Calculated properties

Within r²SCAN-D4//ωB97X-D3(BJ), gaseous CF3CH=CHCF3 (name: (E)-1,1,1,4,4,4-hexafluoro-2-butene) (remark: this method's mean absolute error is over its lab check's limit) is found to have a vertical ionization energy of 11.61 eV and an adiabatic electron affinity of 0.70 eV.

Within r2SCAN, an In atom (bonded to 6 O at 2.07 to 2.42 Å) in InGaZnO4 with an amorphous structure (sample 1, generated by quenching, no defect introduced) (remark: such values missed their lab check, which had only other elements; a learned potential made the glass) is found to have a quadrupole coupling C_Q of ¹¹⁵In of 120 MHz and a field-gradient asymmetry η of 0.46.